DFT results

| formula | system | method | remark | log10 kb (s⁻¹ per site, unit coverages) at 300 °C |
|---|---|---|---|---|
| the reaction CH3CH2I* → CH2CH2I* + H* on Ir(111) precovered with 2.9 CH2CHCH2 per nm² | 1.03 nm² cell | harmonic transition-state theory on RPBE//rev-vdW-DF2 | the layer rearranges into a higher form than its reference, and a lower one may exist; further bonds break past the saddle | 13.1 |